At the r²SCAN level, the sodium chromium titanium sulfide Na2CrTi2S6 (C2/m, no. 12) shows a magnetization M of 0.36 μB/atom. At the r²SCAN level, ordered PbZr0.5Ti0.5O3 (Cm, no. 8) shows a ΔE_f of -2.62 eV per atom.